{"formula": "TiTa", "sg": "Pm-3m", "xc": "EAM (force field)", "volume [Å³/atom]": 17.8}
{"formula": "V2Co3Cu3", "sg": "C2/m", "xc": "GGA-PBEsol", "density of states within about 0.2 eV of the Fermi level [states/eV per atom]": 0.640}
{"formula": "In2PSb", "sg": "P3m1", "case": "-1.2% biaxial strain in the (10-10) plane", "xc": "SevenNet-0 (machine-learned potential)", "energy relative to the unstrained cell [meV/atom]": 1.524, "mean in-plane stress, positive in tension [GPa]": -0.657}
{"formula": "TaSiC2", "sg": "P3m1", "case": "P3m1 order with 38% unlike pairs", "xc": "RPBE", "computed band gap [eV]": 0.00}
{"formula": "PbZnSe2", "sg": "P3m1", "xc": "GGA-PBE", "formation energy [eV/atom]": -0.50}
{"formula": "BeNi", "sg": "Pm-3m", "case": "-0.8% biaxial strain in the (001) plane", "xc": "GGA-PBEsol", "volume [Å³/atom]": 8.6}
{"formula": "cubic barium titanium oxide", "sg": "Pm-3m", "case": "+1% uniaxial strain along [111]", "xc": "GW (G₀W₀@PBE)", "computed band gap [eV]": 2.87, "lab value": "unstrained BaTiO3 (Pm-3m): band gap 3.41 eV (thermal gap from high-temperature equilibrium conductivity (above 600 C), conductivity minimum vs PO2)"}
{"formula": "Zr5Al2C3", "sg": "R-3m", "xc": "SevenNet-l3i5 (machine-learned potential)", "elastic constant C44 [GPa]": 75.05}
{"formula": "NASICON-type RbSn2P3O12", "case": "+1.6% uniaxial strain along [0001]", "xc": "GGA-PBEsol", "mean electron effective mass [m_e]": 0.52}
{"formula": "wurtzite AlN", "sg": "P63mc", "case": "-1.6% biaxial strain in the (0001) plane", "xc": "GW (G₀W₀@LDA)", "computed band gap [eV]": 6.41, "lab value": "unstrained AlN (wurtzite, P63mc): band gap 6.2 eV (298 K)"}
{"formula": "TiTaAl2", "sg": "P3m1", "xc": "PET-MAD-S 1.6 (machine-learned potential)", "remark": "without LO-TO splitting", "highest zone-center phonon frequency [cm-1]": 387}
{"formula": "2H-indium(III) arsenide", "case": "+2.4% biaxial strain in the (11-20) plane", "xc": "GFN1-xTB (tight binding)", "lowest optical phonon at the zone centre (negative if imaginary) [cm⁻¹]": 21.27}
{"formula": "BN", "sg": "Fmm2", "xc": "rev-vdW-DF2", "lowest optical phonon at the zone centre (negative if imaginary) [cm⁻¹]": 744.8}
{"formula": "GaAlO3", "sg": "Cm", "case": "-2% biaxial strain in the (010) plane", "xc": "LDA", "mean electron effective mass [m_e]": 0.31}
{"formula": "CdZrCSe", "sg": "P3m1", "case": "+2% uniaxial strain along [0001], other dimensions held", "xc": "SevenNet-l3i5 (machine-learned potential)", "lowest optical phonon at the zone centre (negative if imaginary) [cm⁻¹]": 70.46}
{"formula": "MgZnSe2", "sg": "R3m", "xc": "GGA-PBEsol", "computed smallest direct gap [eV]": 1.563}